Simulation summary

Within hybrid DFT (HSE06), Pt adatom on a freestanding 1T-phase SnS$_{2}$ monolayer (remark: such sites, shapes and spins missed their lab check) is found to have a height of platinum above the surface atomic plane of the 2D layer (charge state +1) of 0.20 Å, a Pt Bader charge, charge state +1 of 0.03 e, a total spin magnetization for charge state 0 of 0.0 μ_B, a distance from Pt to the nearest S atom, charge state q = 0 of 2.32 Å, a height of platinum above the surface atomic plane of the 2D layer (charge state 0) of 0.21 Å and a Pt Bader charge, charge state 0 of -0.12 e.